Compound  Symmetry  System  measured  Theory  Remark  net spin moment [Bohr magnetons per atom]
CrCo2Ir2ZnGa2  P4mm  -  -  r2SCAN meta-GGA  -  0.42
GdI3O9  P21/c  -  -  TASK  -  0.54
WNi7  Fm-3m  -  -  GGA-PBEsol  doubtful  0.10
MgNbFe2  Fm-3m  -  -  DFT-LDA  -  0.14
CoRhAg14  Cmmm  -  -  HSE12s  -  0.13
MnRh2SO8  P2/m  -  -  r2SCAN meta-GGA  -  0.25
Ir4Ni5  I4/mmm  -  -  r2SCAN meta-GGA  -  0.44
Ir3Fe  Cmcm  (001) plane strained biaxially by +2%, remaining dimensions unchanged  -  r2SCAN meta-GGA  -  0.00
Pd2Co3Pt2Ni  I-4m2  +1.5% biaxial strain in the (100) plane  -  r2SCAN+rVV10  -  1.09
HfZrVS6  Cm  ↑↓↑↓ spin stacking of (110) planes  -  HSE06+D3(BJ)  -  0.00
CrPt3  I4/mmm  up-down-up-down spin configuration  CrPt3 (Cu3Au type, Pm-3m): saturation moment per atom = 0.545 μB (0 K, ordered state)  r2SCAN meta-GGA  -  0.00
RbIrBiO6  P312  -  -  HSE06 hybrid DFT  -  0.33
MnRh2In  P4/mmm  -2% (001) biaxial strain  -  LAK  -  1.16
CoNiCu3  Cm  -  -  GGA-PBEsol  -  0.42
FeCo3  Pmmn  -  -  BEEF-vdW  -  1.04
Ti2NiF9  P-3m1  -  -  HSE12  -  0.25
Mo2Fe3Co  P63/mmc  -  -  N12  -  0.54
NiPd2Fe  P4/mmm  +2% (001) biaxial strain  -  r2SCAN meta-GGA  -  1.21
Ba3MnSb2O6  P-3m1  under an applied pressure of 9 GPa  -  HLE17  -  0.37
Cu2CoI4  Fmm2  -  -  DFT-LDA  -  0.00
Ag2Cr3NbS8  R-3m  spins parallel  -  HSE06 hybrid DFT  -  0.64
LuCrO4  I41/amd  spins alternating (001) planes  -  optPBE-vdW  -  0.00
Mn4Fe4Ni  I4/mmm  -  -  r2SCAN meta-GGA  -  1.96
WPt2Co  Cmcm  under an applied pressure of 2 GPa  -  DFT-LDA  -  0.06